## rock-salt strontium oxide
r²SCAN shifted to the HSE06 gap results
refractive index n (λ → ∞): 1.82
electronic dielectric constant: 3.33
n at 589 nm: 1.86
Abbe coefficient: 37
direct optical absorption onset E<sub>onset</sub> at 1 μm⁻¹: 4.89 eV
calculated blueshift of the absorption onset from the bandgap: 0.10 eV
measured: refractive index = 1.87 (at 589.3 nm, 293 K), electronic permittivity = 3.31 (square of refractive index, labelled sodium D line)

## monoclinic GaTeS<sub>3</sub> [P2<sub>1</sub>/c, No. 14]
r²SCAN+rVV10 results
C<sub>46</sub>: -0.9 GPa

## rhombohedral Hf<sub>2</sub>Ni<sub>3</sub>Sn<sub>2</sub> [R3m, No. 160]
r²SCAN results
real part ε<sub>1</sub> of the complex permittivity for 633 nm light: 9.4
ε<sub>2</sub> at 633 nm: 18

## tetragonal Sc<sub>4</sub>NiAl<sub>3</sub> [P4/mmm, No. 123]
r²SCAN results
C<sub>11</sub>: 127 GPa
C<sub>12</sub>: 67.3 GPa
C<sub>13</sub>: 79.5 GPa
C<sub>33</sub>: 95.4 GPa
C<sub>44</sub>: 73.8 GPa
C<sub>66</sub>: 87.5 GPa

## monoclinic Cs<sub>2</sub>As<sub>2</sub>OF<sub>10</sub> [P2<sub>1</sub>/m, No. 11]
HSE06 results
calculated min. direct gap: 6.79 eV
calculated band gap with SOC: 6.77 eV

## monoclinic aluminum niobate
r²SCAN results
electron effective mass m<sub>n</sub>* (density of states): 3.5 mₑ
effective density of states in the conduction band at 300 K: 1.6e+20 per cm³
spacing of the two lowest CBs: 0.34 eV
effective mass of holes: 4.1 mₑ
valence band DOS mass: 6.5 mₑ
effective density of states in the valence band at 300 K: 4.2e+20 per cm³

## trigonal Au<sub>2</sub>SnTe<sub>3</sub> [P-3m1, No. 164]
r²SCAN+rVV10 results
L* (CIELAB colour): 88
a* coordinate in CIELAB color space: 2
CIELAB b*: 2
CIELAB chroma: 3

## monoclinic Nb<sub>2</sub>IrSi<sub>2</sub> [C2/m, No. 12]
r²SCAN results
small-sphere absorption in water over the 400–700 nm range: 11 μm²/μm³
small-sphere absorption in water over the 700–1350 nm range: 4.0 μm²/μm³

## cubic VRuIrGa [F-43m, No. 216]
r²SCAN results
ħω_p (intraband, unscreened): 2.36 eV
lowest plasmon frequency: 20.61 eV
solar-weighted absorptance of an optically thick sample: 46 %
visible light transmittance of a 10 nm film: 12 %
mean interband ε″ (800–2500 nm): 18

## triclinic C<sub>18</sub>H<sub>28</sub>F<sub>6</sub>O<sub>6</sub>Zn [P-1, No. 2]
r²SCAN+rVV10 shifted to the HSE06 gap results
direct optical absorption onset E<sub>onset</sub> at 1 μm⁻¹: 4.37 eV
calculated blueshift of the absorption onset from the bandgap: 0.00 eV
direct optical absorption onset E<sub>onset</sub> at 10 μm⁻¹: 4.61 eV
direct optical absorption coefficient α at λ = 589 nm: 0.00 per μm
ideal solar cell efficiency for a 0.5 μm thick absorber with direct absorption only: 0.0 %

## tetragonal MgHfAu<sub>2</sub> [P4/mmm, No. 123]
r²SCAN results
R at λ = 450 nm: 45 %
R at λ = 550 nm: 55 %
R at λ = 633 nm: 64 %
R at λ = 650 nm: 65 %

## monoclinic AgZnCl<sub>3</sub> [C2/c, No. 15]
r²SCAN+rVV10 results
splitting of the top two valence bands: 0.00 eV